First-principles data

Crystal, System, Theory, Remark, Defect transition level (0/-1) above EV of Si₀.₅Ge₀.₅ [eV], Defect transition level (0/-2) above EV of Si₀.₅Ge₀.₅ [eV], Defect transition level (-1/-2) above EV of Si₀.₅Ge₀.₅ [eV]
"Si dangling bond (backed by one Ge, one O and one Si) with Sb in place of the Si near the interface of SiO2 on Si0.5Ge0.5(001) strained to Si", "0.7 Å deep in Si₀.₅Ge₀.₅, measured from interface 2", DFT (r2SCAN), one site in one model; one charge is only metastable; the same calculation in HSE06 missed its lab check, 1.49, 1.22, 0.95